DFT results

formula  space group  system  method  remark  result
CoO  P63mc  -  HSE06  not the ground state  net magnetic moment μ 1.50 μB per atom
monoclinic Cu4Ge2SeSTe4  Cm  -  HSE06  -  calculated E_gap 0.00 eV
trigonal Pb2H3Br  P-3m1  -  PBEsol  -  reflectance R at λ = 589 nm 40.24 %; real part of the complex refractive index at 589 nm 3.918; optical extinction coefficient at a wavelength of 589 nm 1.427; real part of the complex refractive index at 193 nm 0.998; optical extinction coefficient at a wavelength of 193 nm 2.056
monoclinic Mg2Cu4SiGeS6Se2  Cm  pressurized to 20 GPa  PBEsol  -  m_h* (harmonic average over directions) 0.681 mₑ